DFT (PBEsol) run on Ca2GeAl (space group Cmcm) (remark: without LO-TO splitting) finished: highest-frequency Γ mode without LO–TO splitting = 335 1/cm
PET-MAD-S 1.6 (machine-learned potential) run on BeHgS₂ (space group P4̄m2, tetragonal) (remark: without LO-TO splitting) finished: highest-frequency Γ mode without LO–TO splitting = 548 1/cm
DFT (LDA) run on CdHe2HfF6 (space group Fm-3m) (remark: without LO-TO splitting) finished: highest-frequency Γ mode without LO–TO splitting = 690 1/cm
MACE-MPA-0 (machine-learned potential) run on SrAlGaB2O7 (space group R3) (remark: without LO-TO splitting) finished: highest-frequency Γ mode without LO–TO splitting = 1234 1/cm